Simulation summary

DFT-r2SCAN run on BaCdSb [Cmc21, no. 36] finished: energy of formation = -0.89 eV/atom
DFT-r2SCAN run on Ti2Nb3Ni4Ir11 [P4/mmm, no. 123] finished: energy of formation = -0.62 eV/atom